low-density amorphous InGaZnO4 (4.75 g/cm³), O atom (bonded to 1 In, 1 Ga and 1 Zn; 2.47 Å from the defect) at an O vacancy holding two H (charge 0; as two H on metals; the missing O was bonded to 2 In, 1 Ga and 1 Zn; nearest metals Zn at 2.0 Å, Ga at 2.4 Å, In at 2.5 Å, In at 2.5 Å and Ga at 3.3 Å) by LAK on r2SCAN geometries (remark: such values missed their lab check; a learned potential made the glass; the sign means little, as η is near 1) -> ¹⁷O quadrupole coupling constant (C_Q) -3.99 MHz
the reaction AlI3* → AlI2* + I* on Al/Sc-terminated Al3Sc(111) by r2SCAN+rVV10//rev-vdW-DF2 (remark: this method puts whole depositions too far uphill) -> reaction energy relative to isolated adsorbed species, without coadsorbate interactions -0.09 eV
trimethylsilylated α-cristobalite SiO2(101) with 2.4 OSiMe3 and 2.4 OH per nm², etch step (*O)Si(CH3)3 + H2O(g) → (*O)Si(CH3)2(OH) + CH4(g) (H2O replacing CH3), lateral cell area of 1.63 nm² by ωB97M-V//r2SCAN+rVV10 (remark: not checked against measurements) -> energy of adsorption before the reaction step (negative if bound) -0.75 eV, reaction energy from the separated reactants to the separated products -1.55 eV, reaction energy to the adsorbed products, referenced to the separated reactants, excluding desorption -1.52 eV
bare W(110), reaction HfCpCl3 → C5H4Cl3Hf* + H* (by C-H scission; HfCpCl3 = trichloro(cyclopentadienyl)hafnium), 1.13 nm² cell, gas at 10 Pa by transition-state theory on r2SCAN+rVV10 (remark: this method missed its lab check on sticking probabilities; a lower path may exist; the adsorbed molecule has a nearly broken bond; with estimated vibrations) -> k_B T² d ln k/dT for the reaction from the adsorbed state at 250 °C 0.38 eV, log10 of the attempt frequency for reaction from the adsorbed state in s⁻¹ at 250 °C 12.7, log10 of the forward rate constant from the adsorbed state (s⁻¹) at 250 °C 9.0
bixbyite In2O3 (Ia-3), interstitial Li, charge +1, no free-carrier scattering, 1e20 defects/cm³ by HSE06 (partly with r2SCAN force constants) + T-matrix and Boltzmann transport (remark: the same calculation in r2SCAN missed its lab check on dopants that give free carriers; the defect's scattering is probably a little low) -> κ_L (300 K, massless defect, IFC perturbation only) 12.0 W/(m·K)
hydrogenated amorphous silicon carbon nitride (SiCN:H) with 21 at.% H (model composition Si46N32C26H28), one Cl2 molecule, at rest in the deepest energy well of a single cell, centered 2.6 Å from the closest atom of the undisturbed matrix, with a closest contact of 2.38 Å between Cl and H by r2SCAN+rVV10 (remark: the glass is a bond-switching model; for the intact gas, which may also react with the glass) -> sum of the net Bader charges of the molecule's atoms -0.14 e, molecular bond distance d_mol 2.052 Å, Δr_max of the host atoms 0.12 Å, strain energy of the glass network 0.07 eV
rutile TiO2 (P42/mnm), Si_O by DFT-r2SCAN -> unpaired electron number in the q = +6 state 0.0, unpaired electron number in the q = +3 state 1
the reaction Ir(CH2CHCH2)2* → Ir(CH2CHCH2)(CH2CHCH)* + H* on Ir(111) by rev-vdW-DF2 (remark: the barrier may be far too high, as the path may not begin at the reactant's lowest pose) -> carbon-hydrogen distance in the activated complex (bond being broken) 1.50 Å, modulus of the imaginary harmonic frequency of the transition structure on a rigid slab 687 cm-1, q_ads(TS), net Bader charge -0.02 e, zero-point energy contribution to the forward activation barrier -0.12 eV
gaseous Al(OH)2, name: dihydroxoaluminium by B2GP-PLYP-D3(BJ)//ωB97X-D3(BJ) (remark: not checked against measurements; a structure keeps a stray imaginary mode) -> adiabatic ionization potential 7.23 eV
the reaction RuO(tmm)* → RuO* + tmm* on Ru(10-11), tmm: trimethylenemethane by rev-vdW-DF2 (remark: this method puts whole depositions too far uphill) -> reaction energy relative to isolated adsorbed species, without coadsorbate interactions 0.08 eV
Li2Si (R-3m), relaxed using the r2SCAN functional by LAK -> resistivity–mean free path product for transport along a, constant-λ approximation 17.5 ×10⁻¹⁶ Ω m², resistivity–mean free path product for transport along c, constant-λ approximation 71.4 ×10⁻¹⁶ Ω m², resistivity-mean free path product ρλ in the constant-λ approximation (from the orientationally averaged conductivity) 23.3 ×10⁻¹⁶ Ω m²
a-HfO2 with OH coverage of 6.7 nm⁻², N atom (bonded to 2 C and Hf; accepting an H bond from O) of intact adsorbed HfCp(NMe2)3, surface concentration Γ = 0.84 nm⁻² by PBEsol ΔSCF on r2SCAN+rVV10 geometries (remark: its lab check passed, but had no case like this; one small patch, and a learned potential made the glass; at best metastable, as a reacted form is lower; a bond of the surface opens) -> N 1s core-level binding energy (CLBE, from the surface's pre-adsorption vacuum level, aligned to one measured peak) 402.75 eV
Co (Fm-3m), free-standing 1.4 nm thick (111) film, conduction along [10-1] at 300 K, 7 atomic planes thick by RPBE on rescaled PBEsol geometries (remark: not checked against measurements) -> ballistic-limit G/W (chemical potential shift Δμ = -0.2 eV) 21.9 G₀/nm, ballistic-limit G/W (chemical potential shift Δμ = -0.1 eV) 21.2 G₀/nm, ballistic-limit G/W (chemical potential shift Δμ = +0.1 eV) 23.2 G₀/nm, ballistic-limit G/W (chemical potential shift Δμ = +0.2 eV) 24.5 G₀/nm
H-passivated Si(110) with a single H bonded to every outermost Si atom, reaction PH3 → PH2* + H* (opening one of the surface's Si-Si bonds), lateral cell area: 1.25 nm² by r2SCAN+rVV10 (remark: this method missed its lab check on barriers) -> activation barrier relative to the adsorbed state 1.89 eV, energy of the transition state with respect to the separated reactants 1.74 eV
NO adsorbed on bare Ti(0001), coverage 0.84 per nm², intact by rev-vdW-DF2 (remark: the program warned about an electronic state; at best metastable, as a reacted form is lower in r2SCAN+rVV10) -> shortest bond from adsorbate N to surface Ti 1.93 Å
wz-Al0.75Sc0.25N alloyed with As at an anion fraction of 4.17%, zero pressure, one Al36Sc12N46As2 SQS by DFT (LDA) -> clamped static relative permittivity perpendicular to the c axis 10.25, static dielectric constant along c at fixed strain 13.48